DFT results

r2SCAN+rVV10 predicts that the etch step (*N)2(*NH)SiF + HF(g) + H2O(g) → (*N)(*NH)SiF2 + *NH + H2O(g) (HF breaking the Si-N back bond (to *N), with H2O as the proton's relay) on amorphous Si3N4 with 4.3 NH2 and 4.3 NH per nm² (at the Si that starts bonded to F at 1.61, N at 1.70, N at 1.78 and N at 1.82 Å, whose 1.78 Å bond breaks, 1.16 nm² cell) (remark: one patch of a glass that a learned potential made; one site of one small amorphous model; the surface is metastable, as it has a lower form) has a highest occupied level of the slab (before the step, relative to vacuum) of -4.75 eV and a lowest unoccupied level of the slab (before the step, relative to vacuum) of -0.89 eV.
r2SCAN+rVV10 gives the etch step HF(g) → F (on 1 Mo) + H (on 2 Mo) (HF splitting its H-F bond, starting over Mo and S) on monolayer MoS2, with one top S in 16 missing (1.40 nm² slab model) (remark: its k-points omit Γ, so the gap may be too wide) a highest occupied level of the slab (before the step, relative to vacuum) of -6.07 eV and a lowest unoccupied level of the slab (before the step, relative to vacuum) of -4.85 eV.
HSE06//r2SCAN+rVV10 predicts that the aminated (001) face of monoclinic-phase HfO$_2$ carrying 3.8 bridge-bonded NH$_2$ and 3.8 bridge-bonded OH per square nanometer, after adsorbing 1.9 molecules of HCl per square nanometer (A = 1.05 nm² per surface cell) (remark: a rebuilt layer, which a real surface needn't reach; the starting surface has a lower form) has a highest occupied level of the slab (relative to vacuum) of -5.95 eV and a lowest unoccupied level of the slab (relative to vacuum) of -0.75 eV.
r2SCAN+rVV10 predicts that the etch step (*O)2SiF2 + H2O(g) → (*O)SiF2(OH) + *OH (H2O breaking the Si-O back bond) on F-covered SiO$_2$(0001) (α-quartz, 9.7 F/nm²) (1.44 nm² slab model) (remark: one edge is a state of the slab's back) has a highest occupied level of the slab (before the step, relative to vacuum) of -9.36 eV and a lowest unoccupied level of the slab (before the step, relative to vacuum) of -2.79 eV.